Computed values

Within LDA, the AbC/AcB structure of antiparallel (AP) bilayer SnS2 (out-of-plane pressure of 8 GPa, stacking labeled bottom to top, anions in uppercase) (remark: not checked against measurements) is found to have a vertical distance between the nearest atomic planes of adjacent layers of 2.221 Å, a potential step ΔV (upper minus lower vacuum) of 112.3 mV, an interlayer shear mode (SM) frequency for rigid layers of 45.6 cm^-1, a rigid-layer LBM frequency of 74.3 cm^-1 and a change in average atomic-site electrostatic potential from the bottom layer to the top layer of 112.1 mV.